Computed values

LDA predicts that YScInN3 [No. 156] (-1% biaxial strain in the (0001) plane) has a calculated smallest direct gap of 1.861 eV.
HSE06 predicts that Al3As2Bi [No. 156] has a calculated smallest direct gap of 0.609 eV.
LDA+SOC gives Cs2Se [No. 225] a calculated smallest direct gap of 1.991 eV.
HSE06+D3(BJ) gives Zr2PbGeS6Se2 [No. 8] a calculated smallest direct gap of 1.306 eV.